Q: What does r²SCANh give for TiOCl (Pmmn)?
A: The spin moment of Ti is 0.67 μB.

Q: What does HSE06+D3 give for half-Heusler titanium cobalt antimonide?
A: The spin moment of Ti is 0.00 μB and the spin moment of Co is 0.00 μB.